Within rev-vdW-DF2, SiH4(ads) on Rh(111) with an initial acetylacetonate coverage of 1.3 per nm² (1.57 nm² cell, acac: acetylacetonate) (remark: it may split as it lands) is found to have a net Bader charge on the adsorbate of 0.01 e, a work function change on adsorption of 0.07 eV and a highest harmonic wavenumber of the adsorbate of 2195 cm-1.
Within rev-vdW-DF2, Zn(C2H5)2 adsorbed on Mo(110) with an Cl precoverage of 8.0 nm⁻² (1.12 nm² surface supercell) (remark: the layer rearranges into a higher form than its reference, and a lower one may exist) is found to have a net Bader charge on the adsorbate of -0.19 e, a work function change on adsorption of -0.06 eV and a highest harmonic wavenumber of the adsorbate of 3024 cm-1.
Within rev-vdW-DF2, adsorbed SiF on Ir(111) is found to have a net Bader charge on the adsorbate of 1.09 e, a work function change on adsorption (one adsorbate per 1.03 nm²) of 0.06 eV and a highest harmonic wavenumber of the adsorbate of 906 cm-1.
HCl on the clean Ti-terminated TiN(111) surface (molecular adsorption, coverage 1.08 nm⁻²) was studied in r2SCAN+rVV10 (remark: the slab's magnetism is unchecked; the slab's magnetism is probably much exaggerated; at best metastable, as a reacted form is lower in r2SCAN+rVV10), where its net Bader charge on the adsorbate equals -0.09 e, its work function change on adsorption equals -0.46 eV and its magnitude of the adsorbate's Hirshfeld spin moment equals 0.14 μB.